Computed values

Calculations on the [011] step on the (100) surface of cubic Ni (nickel) (Fm-3m) (7-fold coordinated Ni atom (neighbors within 2.94 Å) on the stepped (3 -1 1) surface with 3.7 Å wide terraces and unreconstructed single-layer steps) with GGA-PBEsol yield a displacement u⊥ from the bulk lattice site (normal to the vicinal plane, positive outwards) of -0.11 Å, an average change from bulk in the lengths of bonds to neighboring atoms of -2.1 %, an occupied d-band center relative to the Fermi level of -1.69 eV and an atomic magnetic moment of 0.75 μ_B.
Calculations on a Zn atom (bonded to 4 O; 3.95 Å from the defect) at interstitial H (charge -1; as H on metal; nearest metals Zn at 1.7 Å, Zn at 1.8 Å, Zn at 2.7 Å, Zn at 3.0 Å and Zn at 3.3 Å) in a-GaZnO (Ga:Zn = 1:2) with LAK on r2SCAN geometries (remark: such values missed their lab check; a learned potential made the glass; usually not the lowest form at this charge; includes a lasting rearrangement of the glass) yield a ⁶⁷Zn quadrupolar coupling constant C_Q of -37.3 MHz.
Calculations on Au migration by the vacancy mechanism in Al (Fm-3m) (path: the lowest for long-range travel, on Al's site, paired with a vacancy of Al) with RPBE (remark: a rival form or path lies close; the same calculation in PBEsol missed its lab check) yield a lowest eigenvalue of the saddle-point elastic dipole tensor relative to the orientation-averaged ground state (positive for lattice expansion) of 0.0 eV, an intermediate principal component of the activation elastic dipole, saddle point minus orientation-averaged ground state (positive if it expands the crystal) of 1.3 eV and a maximum eigenvalue of the elastic dipole difference P_saddle − ⟨Pgs⟩, with ⟨ ⟩ the average over orientations (positive = expansive) of 4.3 eV.
With RPBE//rev-vdW-DF2, we obtain for HCN(ads) → CN(ads) + H(ads) on Mo3Si(110) (Si termination, Si precoverage 17.7 nm⁻²) (lateral cell area: 1.35 nm²) (remark: the surface itself rearranges; the search may have missed a lower arrangement of the layer; the saddle is mainly another motion than the bond's breaking) an activation energy (Ea) relative to the adsorbed reactant state of 1.18 eV and a transition-state energy referenced to the vapour-phase reactant of 0.51 eV.
Calculations on the aqueous oxidation of the Si-Si bond of SiH(SiH3)F-SiH3 (a cluster model of silicon) by HO2⁻ (3 further explicit waters, etchant at 1 mol/L, multistep oxidation) with B3LYP-D4/C-PCM (remark: this method missed its lab check; another of the molecules may react from a side branch more easily) yield a Gibbs free energy at 25 °C of the upper point relative to the lower point (points taken from the ωB97M-V barrier) of 20.6 kJ/mol.
Calculations on a W atom (in Cl5W; bonded to 5 Cl, and to O of the surface) of reacted WCl6 (split into Cl5W (on Hf and O) and Cl (on Hf)) on hydroxylated m-HfO2(-111) with terminal and bridging OH coverages of 2.3 and 2.3 nm⁻² (adsorbate coverage of 0.76 per nm²) with HSE06 ΔSCF on r2SCAN+rVV10 geometries (remark: its lab check passed, but had no case like this; its calibration, in a metal, may not carry over; other products may be lower; less sure, as electrons probably drifted into a level that the hole pulls down; functionals disagree widely; less sure for a transition metal in a compound) yield a W 4f7/2 core-level binding energy (CLBE, from the surface's pre-adsorption vacuum level, aligned to one measured peak) of 41.55 eV.
Calculations on an ordered monolayer of the alkyne C14H26 (R-C≡CH → RCC* + ½ H2, R = dodecyl) on clean Ta(110) with optB88-vdW on rev-vdW-DF2 geometries (remark: not checked against measurements; a small difference, which magnifies errors) yield an incremental reaction energy per added molecule (3.72 → 4.35 nm⁻², negative if exothermic) of -4.7 eV and an incremental reaction energy per added molecule (4.35 → 5.21 nm⁻², negative if exothermic) of -4.6 eV.
Calculations on a Re substitutional on Al in zinc-blende aluminum phosphide with HSE (remark: spin-orbit coupling matters here, and is left out; less sure for a partly filled d or f shell) yield a (1+/2+) double donor level above the valence band of 0.33 eV, a (1+/2+) double donor level below the conduction band of 1.96 eV, a (0/1+) donor level above the valence band of 0.93 eV and a (0/1+) donor level below the conduction band of 1.35 eV.
Calculations on the band of the symmetric N-H stretch of weakly hydrogen-bonded NH2 bonded to Hf and Si (2 modes per cell) at the reacting site after the step N-HfCl3* + N2H4 → N-HfCl2(NHNH2)* + HCl (earlier: HfCl4 binds at N-H and loses Cl as HCl) on (0001) surface of β-Si3N4 bearing 6.0 NH2 and 6.0 NH per square nanometer (A_cell = 1.5 nm²) with r2SCAN+rVV10 (remark: such values missed their lab check in r2SCAN+rVV10; the product may have lower forms; rough for a hydrogen-bonded group) yield a ν_anh (Morse estimate) of 3278 cm-1.
Calculations on the recoil ejection of Ga from the surface of clean GaP(110) (7.103 eV primary knock-on atom Ga, 0.60 Å deeper than the outermost atom, 3 Ga–P bonds to the slab, directed along the normal toward vacuum, 1.25 nm² cell, 0 K, one simulation) with r2SCAN molecular dynamics yield a site-projected magnetic moment of the Ga (atomic spheres) at 13.39 fs of 0.00 μ_B, a site-projected magnetic moment of the Ga (atomic spheres) at 24.66 fs of 0.00 μ_B, a site-projected magnetic moment of the Ga (atomic spheres) at 40.1 fs of 0.01 μ_B, a site-projected magnetic moment of the Ga (atomic spheres) at 54.31 fs of 0.00 μ_B, a site-projected magnetic moment of the Ga (atomic spheres) at 72.34 fs of 0.00 μ_B and a site-projected magnetic moment of the Ga (atomic spheres) at 91.89 fs of 0.00 μ_B.
With rev-vdW-DF2, we obtain for the band of the Si-O stretch of OH bonded to Si (mixed with the motion of the slab's own bonds; the higher in wavenumber of 2 such; one mode per cell) at the reacting site after the step Mg-O-H* + HfCl4 → Mg-O-HfCl3* + HCl (earlier: MgCp2 binds at O-H and loses Cp as CpH, then H2O replaces the grafted group's Cp with OH, releasing CpH) on α-cristobalite SiO2(101) with 4.9 single silanols per nm² (1.6 nm² cell) (remark: the product may have lower forms) an average length of the stretching bonds of 1.628 Å.
With HSE, we obtain for the C-Ga pair (C_Al–Ga_Al) in sapphire (alumina) (charge +3, spin 1, about C1 symmetry, nucleus: O with 4 Al at 1.89 to 2.05 Å, 4.49 Å from the atom with the most spin) an oxygen-17 hyperfine interaction tensor eigenvalue closest to zero of 1.91 MHz, a ¹⁷O principal hyperfine coupling constant (middle by magnitude) of 2.09 MHz, a ¹⁷O principal hyperfine coupling constant (largest in magnitude) of -55.8 MHz and a core-polarization contribution to the ¹⁷O isotropic hyperfine coupling constant of 16.1 MHz.
Calculations on the reactant complex of the gas-phase abstraction Si(CH3)3(N(CH3)2) + Cl → Si(CH3)3(N(CH2)(CH3)) + HCl (doublet) with ωB97X-D3(BJ) yield a C–H distance (bond broken in the reaction) of 1.10 Å, a Mayer bond order of the C–H bond broken in the reaction of 0.95, a r_Cl–H (bond formed during the reaction) of 3.01 Å and a Mayer bond order of the Cl–H bond formed in the reaction of 0.00.
Calculations on a Ga atom (bonded to 5 O; to 6 O without the defect; 1.83 Å from the defect) at an O vacancy (charge +2; the missing O was bonded to 3 Ga; nearest metals Ga at 1.8 Å, Ga at 2.1 Å, Ga at 2.8 Å, In at 3.1 Å and Ga at 3.5 Å) in a-InGaO (In:Ga = 1:2) with r²SCAN (remark: not checked against measurements; a learned potential made the glass; without the cell's charged background, about 0.2 eV higher per unit of positive charge; with the core hole its sign may differ) yield a Ga 1s binding energy shift in the initial-state approximation, relative to the Ga mean in the pristine film of 0.06 eV and a defect-induced initial-state shift in the Ga 1s binding energy of the same atom of 0.32 eV.
Calculations on the reaction Rh(C2H4)2(acac)* → Rh(CH3C(O)CHC(CH2)O)(C2H4)2* + H* on Rh(111) precovered with 5.7 NH per nm² (1.57 nm² cell, acac: acetylacetonate) with rev-vdW-DF2 (remark: the barrier may be far too high, as the path may not begin at the reactant's lowest pose) yield a C–H distance in the transition state, breaking bond of 1.42 Å, a magnitude of the imaginary vibrational wavenumber at the saddle point, slab kept rigid of 747 cm-1, a net Bader charge of the adsorbate at the transition state of -0.52 e and a ZPE correction to the forward barrier of -0.21 eV.
Calculations on a C atom (bonded to H, 2 C and Zr; one of 5 alike) of intact adsorbed ZrCp(NMe2)3 on fluorine-passivated Si(100)-2×1 surface with a single F on every dimer atom (adsorbate coverage of 0.85 per nm²) with r2SCAN on r2SCAN+rVV10 geometries (remark: at best metastable, as a reacted form is lower) yield a ground-state Bader charge of C of -0.11 e, a final-state partial charge on C from Bader analysis, including the charge of the core hole of -1.26 e, an increase in the adsorbate's Bader electron population with the core hole (an overestimate of the charge transfer) of 0.11 and a range of initial-state C 1s core-level shifts among like atoms (max − min) of 0.13 eV.
With RPBE on rescaled rev-vdW-DF2 geometries, we obtain for subsurface F migration toward the Si-terminated (111) surface of TiSi2 (C54) (axes a < b < c, 1.5 F atoms/nm², from its most stable site 2.15 to 4.3 Å deep to that up to 2.15 Å deep) (remark: not checked against measurements; the clean surface is partly reconstructed; a host atom moved far off its site; a lower route may have been missed; not the effective barrier, as the route passes a lower minimum that would trap the atom) a transition-state energy relative to the initial state, excluding zero-point energy of 0.69 eV.
With a mean-field microkinetic model on optB88-vdW//rev-vdW-DF2 (worse than guessing on published processes), we obtain for thermal ALD of Mo on Mo(111) from Mo(CH2CHCH2)Cp(CO)2, then H2O (doses: 10 Pa for 2 s then 100 Pa for 10 s, with 5 s purges) (remark: this model missed its lab check; the precursor already loosens a ligand as it lands; the model has no sink for the precursor's carbon, so any that stays limits growth; no sign that the precursor is stable; saturation is unsure, as dense layers rebuild the surface) an ALD process window, max. temperature (50–400 °C scanned) of 400 °C.
Calculations on Mg impurity in cubic HfC (hafnium carbide) (Fm-3m) (chemical potentials bounded by the elemental phases or spontaneous vacancy formation, competing compounds not considered) with r²SCAN (remark: this method missed its lab check; this route is in doubt) yield a Q (V_Hf mechanism, equilibrium, Hf-rich, from the most stable site) of 11.74 eV and a C-rich equilibrium activation enthalpy of diffusion via V_Hf, with its most stable site as the zero of energy of 10.30 eV.
With RPBE//rev-vdW-DF2, we obtain for the elementary step Ti(CH3)Cl3(ads) + Al(ads) → Ti(CH3)Cl2(ads) + AlCl(ads) on the Al-terminated (110) surface of Al3Ti a reaction barrier referenced to the separately adsorbed reactants of 0.79 eV.
Calculations on an Os substitutional on Sn in rutile tin dioxide (P4_2/mnm) (spin-polarized, total moment 2 μB at charge state +2 and 3 μB at charge state +1, not the lowest-energy structure but a metastable one at charge state +2) with DD-r2SCAN yield a (1+/2+) double donor level above the valence band of 1.07 eV and a (1+/2+) double donor level below the conduction band of 2.92 eV.
With r2SCAN + T-matrix, we obtain for a Fe substitutional on Al in wurtzite aluminum nitride (q = +1, spin state 2S = 4) (remark: not checked against measurements; the defect's scattering is probably a little low; a charged defect's resonance can depend on the cell's size; leaves out scattering by the defect's spin or reorientation; sensitive to a small gap between the defect's levels) a lowest resonance frequency of phonon scattering from scattering phase shifts, sharp and broad resonances alike of 6.3 THz.
With transition-state theory on r2SCAN+rVV10, we obtain for the reaction Na-O + H2 → Na-H + H-O of one molecule with one Na-O bond in amorphous Na2Si2O5 network (at one 2.41 Å bond picked for a low transition state, with the attacked Na bonded to 4 O, and the leaving O to 1 Si and 4 Na at angles of 76°, 89°, 112° and 137° to the bond) (remark: not checked against measurements; a learned potential made the glass; other bonds change too; includes the molecule's move from another atom, where it may react more easily; no tunnelling or back reaction) a log10 prefactor (s⁻¹, incl. ZPE term, 25 °C) of 12.4, a log10 prefactor (s⁻¹, incl. ZPE term, 400 °C) of 12.5 and a log10 prefactor (s⁻¹, incl. ZPE term, 900 °C) of 12.5.
With r²SCAN, we obtain for an In atom (bonded to 5 O; 3.26 Å from the defect) at an O vacancy (charge 0; the missing O was bonded to 4 In; nearest metals In at 1.7 Å, In at 2.2 Å, In at 2.4 Å, In at 2.8 Å and In at 3.3 Å) in amorphous In-Ga oxide (In:Ga = 3:1) (remark: such values missed their lab check, which had only other elements; a learned potential made the glass; it may ionize in a larger cell) a ¹¹⁵In quadrupolar coupling constant C_Q of 165 MHz and an electric field gradient asymmetry parameter of 0.42.
Calculations on the N_O substitutional defect near the SiO2/GaN interface, polar-face model (SiO2/GaN interface #1 (Ga-polar, (0001)), 5.8 Å on the amorphous SiO2 side, bonded to 2 Si) with HISS (remark: one site in one model; shallow levels aren't counted) yield a stable charge state at the VBM of GaN of 1 e and a stable charge state at the CBM of GaN of -1 e.
Calculations on the reaction Ru(dmbd)(CO)3* → Ru(dmbd)(CO)2* + CO* on Al-terminated RuAl(100) precovered with 14.9 Al per nm² (1.61 nm² cell, dmbd: 2,3-dimethylbutadiene) with rev-vdW-DF2 (remark: the saddle has no imaginary mode on a rigid slab; the surface itself rearranges; the layer is metastable; the saddle is mainly another motion than the bond's breaking) yield a Ru–C distance in the transition state, breaking bond of 3.45 Å, a net Bader charge of the adsorbate at the transition state of -7.18 e and a ZPE correction to the forward barrier of -0.02 eV.
With LAK on r2SCAN geometries, we obtain for a Ga atom (bonded to 4 O; to 5 O without the defect; 2.20 Å from the defect) at an O vacancy holding one H (charge +1; as H on metal; the missing O was bonded to 4 Ga; nearest metals Ga at 1.9 Å, Ga at 2.2 Å, Ga at 2.3 Å, Ga at 2.5 Å and Ga at 3.3 Å) in a-InGaO (In:Ga = 1:5) (remark: such values missed their lab check; a learned potential made the glass) a ⁷¹Ga quadrupolar coupling constant C_Q of 16.0 MHz.
With HSE06 on r2SCAN+rVV10 geometries, we obtain for tetragonal (P42/nmc) HfO2:Gd with Gd at a cation-site fraction of 12.5% and compensating V_O at an O-site fraction of 3.12% (0% biaxial strain relative to the polar phase's (001) plane, lowest-energy orientation for this phase, one Hf28Gd4O62 SQS cell) (remark: the same calculation in r2SCAN+rVV10 missed its lab check; the tetragonal cell is distorted, and is tetragonal only on average) a relative energy with respect to the ferroelectric Pca2_1 film of 0.2 meV per formula unit.
With DD-PBE0 on HSE06 geometries, we obtain for Fe on Ga's site next to In on Ga's site in wurtzite GaN (P63mc) (charge +1, spin 2, about Cs symmetry, nucleus: Ga with 4 N at 1.93 to 1.99 Å, 3.24 Å from the atom with the most spin, mean of 2 alike) a ⁶⁹Ga quadrupole coupling constant of 11.8 MHz and a spin-up minus spin-down electron count in the atom's Voronoi cell of 0.009 electrons.
With HSE06 on r2SCAN geometries, we obtain for an O atom (bonded to 3 In and 1 Zn; 3.31 Å from the defect) at an O vacancy holding one H (charge -1; as H on metal; the missing O was bonded to 2 In and 1 Ga; nearest metals In at 1.9 Å, Ga at 1.9 Å, In at 2.4 Å, Zn at 2.6 Å and Zn at 3.3 Å) in amorphous InGaZnO_x (In/Ga/Zn molar ratio 2/1/3) (remark: such values missed their lab check; a learned potential made the glass; it may ionize in a larger cell; metals trap two of the electrons, and in HSE06 such forms are almost never as stable as charge +1) a NQCC C_Q for ¹⁷O of 2.53 MHz.
Calculations on substitutional Ni in diamond (carbon) (charge -2, spin 1, about C3v symmetry, nucleus: C with 4 C at 1.52 to 1.55 Å, 3.97 Å from the atom with the most spin, mean of 3 alike) with r2SCAN on HSE06 geometries yield a spin-up minus spin-down electron count in the atom's Voronoi cell of 0.011 electrons.
With rev-vdW-DF2, we obtain for the band of the symmetric Si-C stretch of CH3 bonded to Si (one mode per cell) at the reacting site before the step SiMe3* → SiMe2* + Me* (earlier: SiMe3(NMe2) dissociates at its bond to NMe2) on bare Ir(111) (1.0 nm² cell) (remark: such values missed their lab check in r2SCAN+rVV10) a wave number (harmonic) of 597 cm-1.